First-principles data

formula; space group; method; result
Sr3LaMnCrO8; Amm2, No. 38; r²SCAN with spin–orbit coupling; "anisotropy constant K 0.012 MJ/m³; anisotropy energy E_ani 0.0068 meV per magnetic atom"
MnCoAl2; P4/mmm; r²SCAN with spin–orbit coupling; "anisotropy constant K 0.49 MJ/m³; anisotropy energy E_ani 0.15 meV per magnetic atom; magnetic anisotropy field H_K 2.0 T; κ (magnetic hardness) 1.30; theoretical limit of the magnetic energy product (BH)_max 72 kJ/m³"
Mn2Ni5Al; Fmmm, No. 69; r²SCAN with spin–orbit coupling; "anisotropy constant K 0.16 MJ/m³; anisotropy energy E_ani 0.031 meV per magnetic atom"
VMnNi2; P4/mmm, No. 123; r²SCAN with spin–orbit coupling; "anisotropy constant K -0.14 MJ/m³; anisotropy energy E_ani -0.020 meV per magnetic atom"
ordered GdOBr0.5Cl0.5; P4mm, No. 99; r²SCAN with spin–orbit coupling; "anisotropy constant K -0.14 MJ/m³; anisotropy energy E_ani -0.047 meV per magnetic atom"
V3AuC; Pm-3m, No. 221; r²SCAN with spin–orbit coupling; "anisotropy constant K 0.55 MJ/m³; anisotropy energy E_ani 0.074 meV per magnetic atom"
Y2MnRh3; R-3m, No. 166; r²SCAN with spin–orbit coupling; "anisotropy constant K 0.27 MJ/m³; anisotropy energy E_ani 0.18 meV per magnetic atom"
CoAgZn2; P4/mmm, No. 123; r²SCAN with spin–orbit coupling; "anisotropy constant K 0.22 MJ/m³; anisotropy energy E_ani 0.076 meV per magnetic atom"